Computed values

crystal & symmetry & case & method & remark & result & experimental value \\
\hline
trigonal N₆Ta₃TiW₂ & P3m1, trigonal & neutral vacancy on the N sublattice (site 1 of 6), 48-atom cell, μi = μi(pure element) & r²SCAN & - & defect formation enthalpy ΔHf 4.47 eV & - \\
MnAuO3 & P21/m & neutral O vacancy (next to 1 Au and 2 Mn), 30-atom cell, from the pure elements & r2SCAN+rVV10 & not the ground state & defect formation enthalpy ΔHf 2.84 eV & - \\
tetragonal Mo₂O₆V & P4₂/mnm, tetragonal & (001) surface, t_film = 4.2 Å & BEEF-vdW & doubtful: it includes the strain energy of another functional's geometry & surface energy σ 1.44 J m-2 & - \\
Ca2Cu3Ge & P63/mmc & (10-10) surface, 9.2 Å film & GGA-PBEsol & - & surface energy σ 0.92 J m-2 & - \\
cubic Cl₂KRb & Fm3̄m, cubic & - & PET-OMAD-S+D3(BJ) (machine-learned potential) & - & bulk modulus K 25 GPa & K0.5Rb0.5Cl (alloy, rock salt, Fm-3m): bulk modulus = 16.9 GPa (300 K, adiabatic, from single-crystal constants, resonance) \\
tetragonal AuPtW & P4/nmm, tetragonal & (100) surface, t_film = 9.7 Å & GGA-PBEsol & - & density of states within about 0.2 eV of the Fermi energy 0.578 states/eV per atom & - \\
monoclinic Ge₃Ir₇NiSn & Cm, monoclinic & - & SevenNet-l3i5 (machine-learned potential) & - & bulk modulus K 224 GPa & - \\
orthorhombic Br₂ClIPdRb₂ & Amm2, orthorhombic & - & PBEsol+DMFT & - & computed Eg 1.54 eV & - \\
monoclinic Cr₃Ga₄ & C2/m, monoclinic & substitutional vanadium impurity at the Cr site (next to 5 Cr and 7 Ga), 1 out of 18 & GGA-PBEsol & - & substitution energy -0.51 eV & - \\
TaRh2 & Cmmm & (010) surface, 11.9 Å film & r²SCAN & - & density of states within about 0.2 eV of the Fermi energy 0.539 states/eV per atom & - \\
1:2 ordered perovskite barium cobalt tantalate & - & substitutional W impurity at the Ta site, 1 out of 4 & PBEsol+DMFT & - & maximum long-time d-shell magnetic moment in the paramagnetic phase 2.885 μB; instantaneous d-shell moment (maximum over sites) 2.918 μB & - \\
orthorhombic BaO₈Sr₃ & Fmmm, orthorhombic & - & r²SCAN & - & cell volume per atom 15.9 Å³ per atom & - \\
tetragonal AlRh₄ & I4/m, tetragonal & (110) surface, t_film = 16.9 Å & r²SCAN & - & work function 4.72 eV & - \\
tetragonal Ag₅Pt₄ & I4/mmm, tetragonal & - & r²SCAN & - & cell volume per atom 16.3 Å³ per atom & - \\
orthorhombic Ag₂GeHgSe₂Te₂ & Fmm2, orthorhombic & - & GGA-PBEsol & - & shear modulus (VRH average) 13.76 GPa; Young's modulus (Voigt–Reuss–Hill average) 37.84 GPa; Voigt-Reuss-Hill Poisson ratio ν_VRH 0.375; isotropic aggregate VP 3.235 km/s; polycrystalline transverse sound velocity 1.448 km/s; Debye characteristic temperature from elastic data 159.1 K & - \\
monoclinic Cd₂InO₈Sc₃ & Cm, monoclinic & - & MACE-MPA-0+D3(BJ) (machine-learned potential) & - & formation energy -2.59 eV atom⁻¹ & - \\